Simulation summary

scission of surface-bound Rh(C2H5)Cl2 into surface-bound RhCl2 and C2H5 on Rh(111) was studied in rev-vdW-DF2, where its transition-state Rh–C bond length for the bond being broken equals 2.46 Å, its imaginary frequency of the transition state (magnitude, rigid slab) equals 95 1/cm, its net charge on the adsorbate at the saddle point (Bader partitioning) equals -0.55 e and its ZPE correction to Ea,fwd equals -0.04 eV.